First-principles data

r²SCAN predicts that the F-doped Σ3 (112)[11̄0] symmetric tilt grain boundary of fcc Rh (occupying Rh lattice sites, 1.41 solutes per nm²) has a shortest F-Rh contact of 2.12 Å, a net atomic charge of the F solute from Bader analysis of -0.67 e and a normal expansion relative to the clean grain boundary of -0.01 Å.